gaseous Si(NH2)4, name: tetraaminosilane by G0W0@ωB97X-D3(BJ)//ωB97X-D3(BJ) => binding energy of occupied level 1 counted down from the HOMO, degenerate levels counted once 9.4 eV, binding energy of occupied level 2 counted down from the HOMO, degenerate levels counted once 10.2 eV, binding energy of occupied level 3 counted down from the HOMO, degenerate levels counted once 11.1 eV, binding energy of occupied level 4 counted down from the HOMO, degenerate levels counted once 13.4 eV, binding energy of occupied level 5 counted down from the HOMO, degenerate levels counted once 14.1 eV, binding energy of occupied level 6 counted down from the HOMO, degenerate levels counted once 15.8 eV
bare 4H-SiC(11-20), etch step CH2F2(g) → CH2 (on 1 Si) + 2 F (each on 1 Si) (CH2F2 breaking its C-F bond), 1.07 nm² cell by RPBE//r2SCAN+rVV10 (remark: not checked against measurements) => initial-state adsorption energy E_ads (negative values indicate binding) 0.04 eV
extra hydrogen atom in an interstitial position near the (001) Si/SiO2 boundary (atomistic model 2), 1.4 Å on the Si side of interface 1, coordinated by 2 Si at charge +1 and by 1 Si at charge -1 by HSE06 (remark: one site in one model; includes a wider rearrangement of the stack; this method missed its lab check; includes rebonding) => optical (vertical) transition level ε_opt(0→+1) above the valence band edge of Si -0.13 eV, E(q = +1, geometry of q = 0) − E(q = +1, relaxed geometry) 0.69 eV, ΔQ = (Σ mi ΔR_i²)^½ between charge states +1 and 0 10.6 amu^½ Å
hexagonal lanthanum oxide in P-3m1, copper atom occupying a lanthanum lattice site, charge -1, spin 1/2, about Cs symmetry, nucleus: La with 7 O at 2.33 to 2.95 Å, 4.01 Å from the atom with the most spin by DD-PBE0 on HSE06 geometries => Voronoi spin population of the atom 0.003 electrons
threefold-coordinated Si atom bonded to two Si and one O, close to the HfSiO4/Si(001) interface, 0.6 Å into the Si from interface 2, the lower (001) face of Si against HfSiO4, total charge +1, reaction: Si-H → bare Si + H in a nearby bond by r2SCAN + transition-state theory with a kT/h prefactor (remark: one path at one site in one model; the products have a lower arrangement; the same calculation in HSE06 missed its lab check) => log10 of the reverse-reaction rate per second with zero-point vibrational energy correction, 125 °C 7.9, log10 of the reverse-reaction rate per second with zero-point vibrational energy correction, 400 °C 10.2
β-Si3N4(0001) terminated with 6.0 NH2 and 6.0 NH groups per nm², reaction Ga-N-H* + BCl3 → Ga-N-BCl2* + HCl (next cycle's ligand exchange; following N-H* + GaMe3 → N-GaMe2* + CH4 and then N-GaMe2* + NH3 → N-GaMe(NH2)* + CH4 and then N-GaMe(NH2)* + NH3 → N-Ga(NH2)2* + CH4; the grafted Ga is bonded to one N and one NH2 of the surface), 1.50 nm² supercell by r2SCAN+rVV10 => position of the slab's highest filled level on the vacuum scale prior to the reaction step -4.48 eV, energy of the slab's lowest unoccupied state relative to the vacuum level before reaction -0.73 eV, change in the supercell dipole moment along the outward surface normal from the pre-reaction surface to the TS -1.42 e Å
monoclinic IGZO (InGaZnO4) in P2/m, defect pair of an oxygen interstitial and an aluminum atom occupying a gallium lattice site, Ga and Zn ordered in rows, charge -2, C1 symmetry, local vibrational mode: the 2nd highest of 3 found about its light atoms by PBEsol at r2SCAN's lattice (remark: its lab check passed, but had no case like this; the structure may be metastable in r2SCAN; may lie within the host's longitudinal optical band) => harmonic frequency 689 cm-1
B-Nb2O5 in C2/c, Na on Nb's site by DD-RSH-CAM (remark: this charge state isn't settled) => Na–O nearest-neighbour bond length for charge -1 2.13 angstrom, displacement of Na from the lattice site in charge state -1 0.34 angstrom, Na–O nearest-neighbour bond length for charge -4 2.14 angstrom, displacement of Na from the lattice site in charge state -4 0.12 angstrom
non-crystalline In-Ga oxide of metal composition In:Ga = 1:2, O atom (bonded to 1 In and 3 Ga; to 1 In and 2 Ga without the defect; 2.80 Å from the defect) at an O vacancy holding one H (charge -1; as H on metal; the missing O was bonded to 1 In and 2 Ga; nearest metals Ga at 1.6 Å, In at 1.7 Å, Ga at 2.1 Å, Ga at 3.2 Å and Ga at 3.8 Å) by r²SCAN (remark: not checked against measurements; a learned potential made the glass; metals trap two of the electrons, and in HSE06 such forms are almost never as stable as charge +1; without the cell's charged background, about 0.2 eV higher per unit of positive charge; with the core hole its sign may differ) => O 1s binding energy shift in the initial-state approximation, relative to the O mean in the pristine film 0.17 eV, O 1s binding energy shift in the initial-state approximation, relative to the same atom without the defect 0.10 eV
monoclinic hafnium oxide in P21/c, defect pair of a lanthanum atom occupying a hafnium lattice site and a fluorine atom occupying an oxygen lattice site, minimum-energy configuration at every charge state by DD-r2SCAN (remark: the supercell may bias an open shell's anisotropy; not checked against measurements) => P_min (q = +1, EF at VBM), lowest principal value of the elastic dipole tensor Pij (P > 0 for expansion) 10.0 eV, middle principal elastic dipole moment at charge +1, Fermi level at VBM (sign convention: positive expands the crystal) 19.3 eV, largest principal value of the elastic dipole tensor in charge state +1 with the Fermi level at the VBM (positive for lattice expansion) 27.6 eV
non-crystalline In-Ga oxide of metal composition In:Ga = 3:1, O atom (bonded to 3 In and 1 Ga; 3.99 Å from the defect) at an O vacancy holding one H (charge +1; as H on metal; the missing O was bonded to 3 In and 1 Ga; nearest metals Ga at 2.0 Å, In at 2.1 Å, In at 2.2 Å, In at 2.4 Å and In at 3.6 Å) by r²SCAN (remark: such values missed their lab check; a learned potential made the glass) => nuclear quadrupole coupling constant C_Q of ¹⁷O 2.22 MHz, EFG asymmetry parameter η 0.73
θ-alumina in C2/m, magnesium atom occupying an aluminum lattice site, charge +1, spin 1, on the Al site with 6 O at a mean 1.93 Å, about Cs symmetry, nucleus: O with 2 Al at 1.83 to 1.97 Å and 1 Mg at 2.11 Å, with the most spin, mean of 2 alike by HSE06 => isotropic hyperfine interaction with the oxygen-17 nucleus -25.2 MHz, uniaxial hyperfine constant b of the oxygen-17 nucleus (A∥ = a + 2b) -61.0 MHz, ¹⁷O quadrupole coupling constant -13.8 MHz, EFG asymmetry parameter η 0.31, Voronoi spin population of the atom 0.807 electrons, s-orbital spin population in the atom's PAW sphere 0.012 electrons